{"compound": "Ta2VRe2", "space_group": "Cmcm", "system": "(110) surface", "method": "r²SCAN", "surface energy [J/m²]": 3.49}
{"compound": "ordered Sn0.5Si0.5", "space_group": "F-43m", "system": "carriers: both", "method": "a model fitted to full electron-phonon transport (PBEsol, on bands fitted to HSE06's, with spin-orbit coupling)", "peak directionally averaged thermoelectric power factor for holes, predicted by a model fit to full matrix elements [μW/(cm K²)]": 47}